Within r2SCAN shifted to the HSE06 gap, ScNaB14 [#74] is found to have a refractive index in the long-wavelength limit of 3.03, an electronic part of the relative permittivity (εel) of 9.19, an index of refraction at 589 nm of 3.47, a birefringence in the long-wavelength limit of 0.235, a birefringence at a wavelength of 589 nm of 0.717 and a direct absorption onset at α = 1 μm⁻¹ of 2.16 eV.